In2Ga2SeS2Te in Cm | SevenNet-0+D3(BJ) (machine-learned potential) | Voigt–Reuss–Hill shear modulus 12.74 GPa | VRH-averaged elastic modulus E 33.17 GPa | frequency of the highest optical mode at Γ in the computed cell 293.7 cm⁻¹ | ΔH_mix relative to In2Ga2Se3Te (Cm) and In2Ga2S3Te (Cm) 0.390 meV atom⁻¹ | ν (Hill average) 0.302